Relaxed structures from a DFT study of B on Al's site at the Al core of the 30° Shockley partial in AlAs (F-43m)

They can include metastable forms and reference structures, such as a clean host or a free molecule. Learned potentials proposed many of the starting structures, and made any amorphous part.

The defect in the dipole's cell (Al287As288B), relaxed in r2SCAN:
576
Lattice="21.4726 -19.6914 0.9582 20.3661 19.6914 -0.876 0 0 16.0645" pbc="T T T"
As 12.513 9.423 -0.381
Al 14.849 10.237 -0.257
Al 28.773 10.225 -0.316
As 17.217 6.144 -0.209
As 24.185 6.132 -0.18
Al 26.498 6.944 -0.236
Al 19.542 6.954 -0.177
As 19.514 9.411 -0.189
As 26.466 9.401 -0.237
Al 21.835 10.224 -0.184
As 14.876 12.701 -0.232
Al 17.209 13.515 -0.155
Al 24.149 13.498 -0.178
As 21.834 12.683 -0.147
As 17.273 15.974 -0.066
As 24.169 15.957 -0.1
Al 15.241 0.416 0.036
Al 19.604 16.807 -0.041
As 12.995 -0.462 0.125
Al 26.927 -2.852 0.223
Al 13.017 -2.927 0.28
As 31.67 -3.584 0.363
Al 10.746 -6.314 0.466
Al 31.668 -6.069 0.471
As 10.78 -3.901 0.471
As 8.404 -7.023 0.592
Al 6.102 -2.904 0.711
Al 33.98 -2.741 0.858
As 6.147 -0.43 0.851
Al 3.906 0.444 0.958
As 41.267 -0.421 1.064
Al 38.963 0.412 1.125
As 4.234 2.888 1.208
Al 6.595 3.689 1.272
As 33.97 -0.265 1.367
As 6.654 6.15 1.372
Al 34.499 3.676 1.513
As 34.558 6.142 1.525
Al 8.999 6.941 1.552
Al 29.958 6.993 1.648
Al 11.348 10.273 1.604
As 11.44 2.82 1.663
As 32.226 2.751 1.719
As 13.706 6.142 1.705
As 29.941 9.441 1.673
As 9.597 -0.617 1.756
Al 13.764 3.682 1.781
Al 27.717 3.687 1.823
As 20.706 6.134 1.839
As 27.66 6.146 1.766
Al 23.024 6.948 1.828
Al 16.039 6.959 1.786
As 16.021 9.42 1.763
As 22.992 9.406 1.82
Al 18.35 10.232 1.818
Al 25.308 10.217 1.78
As 25.299 12.674 1.814
As 18.458 2.862 1.888
As 25.417 2.86 1.886
Al 20.777 3.677 1.898
As 18.364 12.693 1.855
Al 20.687 13.511 1.872
Al 23.057 16.804 1.937
As 23.268 -0.42 2.032
As 30.363 -0.259 1.969
Al 18.613 0.409 2.05
Al 25.576 0.405 1.993
As 20.738 15.971 1.96
As 16.308 -0.415 2.099
Al 11.787 0.404 2.053
As 18.76 -16.817 2.213
Al 21.073 -15.984 2.172
As 21.146 -13.522 2.249
Al 21.141 -6.15 2.249
As 21.086 -3.692 2.178
Al 16.441 -2.873 2.209
Al 23.405 -2.874 2.179
Al 16.505 -12.721 2.315
Al 23.469 -12.699 2.256
As 16.522 -10.258 2.336
As 23.501 -10.235 2.282
Al 18.838 -9.432 2.287
Al 25.83 -9.411 2.324
As 18.823 -6.972 2.268
As 25.837 -6.943 2.294
As 14.142 -3.709 2.308
As 28.152 -3.624 2.268
Al 30.484 -2.732 2.316
B 32.217 0.704 2.337
Al 14.183 -6.17 2.351
Al 28.169 -6.101 2.361
Al 9.565 -3.019 2.397
As 30.497 -10.271 2.464
Al 11.895 -9.459 2.465
As 11.882 -7.009 2.497
As 32.843 -6.939 2.505
Al 7.242 -6.212 2.613
Al 35.182 -6.138 2.715
As 7.255 -3.759 2.669
Al 7.498 0.414 2.737
As 35.235 -3.672 2.796
Al 37.592 -2.882 2.906
As 2.834 -0.422 2.975
Al 0.54 0.421 3.033
As 37.8 -0.428 3.104
Al 35.503 0.384 3.218
As 7.817 2.825 3.266
As 35.686 2.856 3.465
Al 33.431 6.988 3.543
Al 10.187 3.594 3.604
As 10.181 6.079 3.588
As 31.107 6.238 3.646
As 12.513 9.422 3.636
Al 31.13 3.807 3.658
Al 12.511 6.945 3.691
Al 28.783 10.235 3.698
As 14.943 2.858 3.829
As 28.866 2.879 3.826
As 17.211 6.136 3.809
As 24.19 6.137 3.835
Al 19.538 6.951 3.842
Al 26.501 6.959 3.779
As 19.514 9.411 3.828
As 26.471 9.416 3.779
Al 14.846 10.245 3.758
Al 21.837 10.228 3.834
As 14.864 12.713 3.781
Al 24.164 13.509 3.839
Al 29.014 0.408 3.943
As 21.947 2.859 3.915
Al 17.277 3.677 3.879
Al 24.255 3.679 3.888
As 21.846 12.69 3.87
Al 17.2 13.517 3.865
As 24.216 15.974 3.915
As 26.716 -0.413 4.025
Al 22.103 0.404 4.029
As 17.253 15.977 3.96
Al 19.584 16.805 3.979
As 19.802 -0.418 4.05
Al 15.086 0.409 4.074
As 22.22 -16.809 4.174
Al 17.611 -15.991 4.237
Al 24.55 -15.98 4.182
As 17.612 -3.697 4.212
As 24.59 -3.688 4.207
Al 19.919 -2.874 4.177
Al 26.914 -2.857 4.24
As 12.748 -0.429 4.19
As 17.67 -13.528 4.305
As 24.628 -13.519 4.266
Al 19.984 -12.703 4.264
Al 26.961 -12.702 4.329
As 20.005 -10.242 4.292
As 26.999 -10.235 4.344
Al 22.326 -9.422 4.286
As 15.357 -6.98 4.343
As 22.315 -6.962 4.264
Al 17.665 -6.155 4.278
Al 24.641 -6.145 4.287
Al 12.959 -2.885 4.301
As 13.07 -10.26 4.442
Al 15.375 -9.435 4.353
Al 29.333 -9.414 4.447
As 29.352 -6.935 4.392
As 31.727 -3.587 4.373
Al 10.691 -6.154 4.49
Al 31.682 -6.072 4.48
As 10.646 -3.661 4.502
As 8.397 -7.001 4.608
Al 32.322 0.673 4.575
Al 6.174 -2.901 4.724
Al 34.095 -2.846 4.822
As 6.432 -0.434 4.818
Al 4.089 0.413 4.945
As 41.197 -0.421 5.094
As 34.385 -0.435 5.23
Al 38.897 0.414 5.163
As 4.264 2.871 5.216
Al 6.612 3.678 5.272
As 6.663 6.143 5.376
Al 34.558 3.755 5.47
As 34.593 6.202 5.533
As 32.286 2.936 5.595
Al 9.003 6.94 5.56
Al 11.347 10.273 5.62
As 11.395 2.79 5.705
As 13.694 6.123 5.726
Al 29.956 6.995 5.68
As 29.941 9.443 5.692
Al 13.74 3.657 5.808
Al 27.703 3.697 5.817
As 27.656 6.154 5.781
Al 23.026 6.947 5.845
Al 16.03 6.951 5.802
As 16.016 9.414 5.776
As 22.991 9.404 5.838
Al 18.347 10.229 5.833
Al 25.307 10.213 5.799
As 25.294 12.669 5.837
As 30.359 -0.329 5.889
As 18.464 2.863 5.902
As 25.407 2.862 5.902
Al 20.781 3.678 5.915
As 20.709 6.135 5.856
As 18.364 12.69 5.868
Al 20.688 13.511 5.885
Al 23.06 16.809 5.939
Al 18.628 0.409 6.034
Al 25.551 0.406 6.022
As 20.741 15.972 5.966
As 16.329 -0.421 6.052
As 23.249 -0.421 6.057
As 18.746 -16.817 6.233
Al 21.063 -15.985 6.192
As 21.085 -3.69 6.199
Al 16.442 -2.878 6.208
Al 23.403 -2.874 6.197
As 21.139 -13.523 6.266
Al 16.533 -12.689 6.328
Al 23.462 -12.697 6.273
As 23.495 -10.236 6.297
Al 18.848 -9.42 6.306
Al 25.824 -9.417 6.341
As 18.826 -6.962 6.29
As 25.829 -6.953 6.309
Al 21.143 -6.147 6.267
As 14.144 -3.716 6.285
As 28.141 -3.654 6.275
Al 30.468 -2.764 6.291
Al 11.657 0.39 6.273
As 16.535 -10.233 6.356
Al 11.896 -9.462 6.449
As 11.885 -7.014 6.444
Al 14.188 -6.175 6.35
Al 28.16 -6.121 6.376
As 30.497 -10.273 6.477
As 32.839 -6.94 6.524
Al 7.238 -6.224 6.642
Al 9.537 -3.015 6.635
As 7.231 -3.776 6.725
Al 35.18 -6.149 6.75
As 35.227 -3.689 6.857
Al 37.573 -2.871 6.938
As 2.861 -0.415 6.921
Al 0.559 0.42 7.003
Al 7.363 0.438 6.963
As 37.73 -0.41 7.167
As 9.538 -0.608 7.258
Al 35.422 0.45 7.288
As 7.777 2.859 7.304
As 35.651 2.902 7.473
Al 10.163 3.611 7.635
Al 31.134 3.715 7.624
As 10.172 6.091 7.607
Al 33.428 6.998 7.557
As 31.123 6.176 7.654
Al 12.506 6.948 7.707
As 12.512 9.423 7.652
Al 28.775 10.223 7.717
As 14.967 2.86 7.843
As 28.857 2.88 7.815
As 17.216 6.146 7.825
Al 26.499 6.947 7.801
As 19.512 9.413 7.846
As 26.467 9.403 7.798
Al 14.848 10.237 7.776
As 14.873 12.7 7.803
Al 29.072 0.435 7.853
As 21.946 2.856 7.935
Al 17.288 3.69 7.892
Al 24.257 3.675 7.91
As 24.187 6.132 7.854
Al 19.542 6.955 7.858
Al 21.834 10.225 7.851
As 21.832 12.685 7.888
Al 17.206 13.516 7.879
Al 24.148 13.498 7.858
As 24.167 15.958 7.936
As 26.759 -0.407 8.013
As 17.268 15.976 7.971
Al 19.6 16.808 7.993
As 19.768 -0.415 8.074
Al 15.242 0.417 8.07
Al 22.08 0.4 8.053
As 22.225 -16.812 8.183
Al 24.557 -15.985 8.187
As 17.595 -3.689 8.23
As 24.594 -3.687 8.22
Al 19.907 -2.871 8.193
Al 26.919 -2.856 8.244
As 12.996 -0.461 8.158
Al 17.599 -15.988 8.256
As 17.671 -13.525 8.323
As 24.629 -13.524 8.274
Al 19.985 -12.704 8.283
Al 26.964 -12.716 8.338
As 20.007 -10.242 8.309
Al 22.327 -9.423 8.304
As 22.317 -6.963 8.28
Al 17.655 -6.149 8.295
Al 24.641 -6.146 8.301
Al 13.018 -2.926 8.313
As 26.997 -10.248 8.358
Al 15.366 -9.427 8.371
As 15.341 -6.968 8.362
As 29.345 -6.948 8.409
As 31.692 -3.59 8.385
As 13.051 -10.237 8.46
Al 29.331 -9.425 8.462
Al 10.747 -6.314 8.498
Al 31.672 -6.074 8.497
As 10.781 -3.901 8.503
As 8.406 -7.024 8.625
Al 6.101 -2.906 8.747
Al 34.043 -2.818 8.859
As 6.143 -0.43 8.886
Al 3.901 0.442 8.994
As 41.258 -0.419 9.096
Al 38.953 0.412 9.16
As 4.231 2.885 9.243
As 34.215 -0.377 9.264
Al 6.592 3.687 9.306
As 6.651 6.148 9.405
Al 34.54 3.748 9.514
As 34.586 6.197 9.548
Al 8.998 6.938 9.584
Al 11.345 10.272 9.637
As 11.439 2.82 9.696
As 32.235 3.012 9.652
As 13.705 6.143 9.739
Al 29.966 6.984 9.68
As 29.946 9.434 9.704
As 9.596 -0.617 9.79
Al 13.763 3.683 9.814
As 27.668 6.136 9.796
Al 16.037 6.962 9.821
As 16.018 9.423 9.8
Al 25.311 10.215 9.815
As 25.301 12.672 9.848
As 30.083 -0.429 9.921
As 18.461 2.862 9.922
As 25.426 2.856 9.918
Al 20.78 3.676 9.934
Al 27.731 3.675 9.851
As 20.709 6.134 9.873
Al 23.028 6.946 9.864
As 22.995 9.404 9.854
Al 18.348 10.235 9.852
As 18.359 12.696 9.891
Al 20.683 13.513 9.907
Al 25.581 0.401 10.02
As 20.73 15.975 9.997
Al 23.051 16.805 9.971
As 16.314 -0.414 10.133
As 23.271 -0.42 10.062
Al 11.787 0.404 10.086
Al 18.621 0.409 10.085
As 18.748 -16.817 10.245
Al 21.065 -15.988 10.205
As 21.086 -3.69 10.209
Al 16.444 -2.872 10.242
Al 23.405 -2.875 10.209
As 21.141 -13.528 10.282
Al 16.527 -12.692 10.344
Al 23.464 -12.708 10.288
As 23.491 -10.247 10.314
Al 18.847 -9.421 10.319
As 18.826 -6.963 10.3
As 25.814 -6.97 10.325
Al 21.143 -6.147 10.28
As 14.144 -3.708 10.341
As 28.102 -3.688 10.294
Al 30.425 -2.828 10.324
Al 32.213 0.662 10.322
As 16.533 -10.236 10.367
Al 25.819 -9.43 10.355
Al 14.184 -6.169 10.384
Al 28.142 -6.145 10.392
Al 9.566 -3.021 10.43
As 30.495 -10.275 10.497
Al 11.898 -9.459 10.499
As 11.884 -7.009 10.53
As 32.837 -6.941 10.54
Al 7.246 -6.218 10.648
As 7.256 -3.764 10.703
Al 35.18 -6.152 10.761
Al 7.497 0.414 10.77
As 35.232 -3.693 10.854
Al 37.585 -2.883 10.948
As 2.821 -0.421 11.011
Al 0.522 0.419 11.074
As 37.807 -0.43 11.156
Al 35.508 0.374 11.264
As 7.817 2.825 11.299
As 35.657 2.856 11.486
Al 10.187 3.594 11.637
As 10.18 6.079 11.622
Al 33.436 6.989 11.578
Al 31.145 3.812 11.702
As 31.108 6.244 11.695
Al 12.51 6.946 11.724
As 12.511 9.424 11.671
Al 28.792 10.218 11.737
As 28.89 2.855 11.849
As 17.211 6.136 11.841
Al 26.512 6.951 11.812
As 26.476 9.408 11.812
Al 14.843 10.247 11.798
As 14.859 12.716 11.832
As 14.944 2.857 11.861
As 21.956 2.857 11.949
Al 17.277 3.677 11.911
Al 24.267 3.672 11.923
As 24.199 6.132 11.868
Al 19.539 6.951 11.873
As 19.514 9.411 11.859
Al 21.837 10.227 11.865
As 21.845 12.689 11.9
Al 17.195 13.52 11.903
Al 24.164 13.508 11.871
As 24.216 15.974 11.946
Al 28.999 0.379 11.975
As 17.241 15.98 12.006
Al 19.574 16.807 12.018
As 19.814 -0.417 12.086
As 26.697 -0.424 12.07
Al 15.087 0.408 12.107
Al 22.12 0.402 12.068
As 22.21 -16.812 12.21
Al 24.543 -15.984 12.216
As 17.615 -3.695 12.245
As 24.579 -3.697 12.24
Al 19.923 -2.873 12.211
As 12.749 -0.43 12.222
Al 17.592 -15.997 12.27
As 17.667 -13.532 12.338
As 24.623 -13.524 12.3
Al 19.98 -12.707 12.298
As 20.001 -10.245 12.325
Al 22.322 -9.427 12.319
As 22.308 -6.967 12.298
Al 17.667 -6.153 12.311
Al 24.633 -6.154 12.319
Al 12.959 -2.886 12.334
Al 26.901 -2.871 12.269
Al 26.957 -12.708 12.362
As 26.994 -10.242 12.377
Al 15.378 -9.432 12.388
As 15.358 -6.977 12.376
As 29.345 -6.947 12.425
As 31.702 -3.587 12.404
As 13.073 -10.259 12.477
Al 29.33 -9.422 12.481
Al 10.692 -6.158 12.524
Al 31.673 -6.074 12.514
As 10.647 -3.665 12.535
As 8.401 -7.013 12.643
Al 6.173 -2.903 12.755
As 6.43 -0.435 12.849
Al 34.075 -2.846 12.87
Al 32.279 0.657 12.909
Al 4.086 0.413 12.976
As 41.177 -0.419 13.142
Al 38.869 0.411 13.228
As 4.263 2.87 13.247
As 34.409 -0.443 13.312
Al 6.611 3.678 13.304
As 6.662 6.143 13.409
Al 34.56 3.745 13.521
As 34.592 6.194 13.57
Al 9.003 6.941 13.594
As 11.395 2.789 13.737
As 32.275 2.983 13.688
Al 29.97 6.969 13.742
As 29.947 9.423 13.739
Al 11.345 10.277 13.654
Al 13.74 3.657 13.839
Al 27.725 3.681 13.846
As 13.694 6.123 13.758
As 27.665 6.14 13.816
Al 16.03 6.949 13.834
As 16.017 9.412 13.81
Al 25.308 10.211 13.829
As 18.465 2.862 13.933
As 25.423 2.855 13.938
Al 20.784 3.676 13.945
As 20.71 6.133 13.886
Al 23.028 6.945 13.874
As 22.992 9.403 13.868
Al 18.348 10.227 13.864
As 18.365 12.688 13.899
As 25.295 12.667 13.867
Al 20.688 13.51 13.916
As 30.275 -0.362 13.98
As 20.743 15.971 13.997
Al 23.061 16.809 13.969
As 16.331 -0.422 14.084
As 23.268 -0.42 14.105
Al 18.631 0.408 14.066
Al 25.578 0.401 14.082
Al 21.05 -15.988 14.227
As 21.087 -3.69 14.234
Al 16.443 -2.879 14.241
Al 23.405 -2.875 14.234
As 18.728 -16.819 14.271
As 21.133 -13.526 14.301
Al 23.456 -12.7 14.307
As 23.491 -10.239 14.331
Al 18.847 -9.422 14.339
As 18.826 -6.963 14.323
As 25.821 -6.959 14.342
Al 21.143 -6.148 14.302
As 14.144 -3.719 14.318
As 28.121 -3.667 14.308
Al 30.445 -2.79 14.337
Al 11.657 0.389 14.304
Al 16.53 -12.692 14.361
As 16.534 -10.236 14.39
Al 25.82 -9.422 14.374
Al 14.187 -6.178 14.385
Al 28.151 -6.13 14.407
As 30.496 -10.272 14.512
Al 11.897 -9.47 14.487
As 11.886 -7.02 14.479
As 32.833 -6.933 14.56
Al 7.239 -6.227 14.672
Al 9.537 -3.016 14.666
Al 35.168 -6.128 14.798
As 7.232 -3.778 14.755
As 35.195 -3.658 14.925
Al 37.553 -2.864 14.984
As 2.863 -0.415 14.952
Al 0.562 0.42 15.035
Al 7.365 0.439 14.992
As 37.678 -0.404 15.244
As 9.539 -0.608 15.288
As 7.778 2.859 15.335
Al 35.338 0.442 15.419
As 35.639 2.891 15.529
As 10.173 6.091 15.639
Al 33.424 6.98 15.6
Al 10.164 3.612 15.667
As 31.133 6.129 15.73
Al 12.507 6.948 15.739
Al 31.159 3.651 15.76
As 14.966 2.859 15.874
As 28.856 2.884 15.865
Al 17.287 3.688 15.922
Al 24.258 3.675 15.938
Al 29.125 0.449 15.99
As 21.947 2.855 15.966
As 19.767 -0.416 16.107
As 26.805 -0.403 16.089
Al 22.079 0.4 16.087
As 22.226 -16.811 16.213
Al 24.557 -15.983 16.218
Al 19.906 -2.872 16.227
Al 17.589 -15.995 16.301
As 24.629 -13.522 16.306
Al 19.978 -12.706 16.319
As 20.005 -10.245 16.342
Al 22.326 -9.422 16.338
As 22.319 -6.962 16.315
Al 17.652 -6.153 16.329
Al 24.645 -6.141 16.337
As 17.594 -3.693 16.263
As 24.6 -3.683 16.258
As 17.663 -13.532 16.359
Al 26.965 -12.713 16.372
As 26.998 -10.245 16.391
Al 15.362 -9.436 16.406
As 15.34 -6.975 16.396
As 29.343 -6.942 16.442
As 13.049 -10.251 16.497
Al 29.33 -9.42 16.497
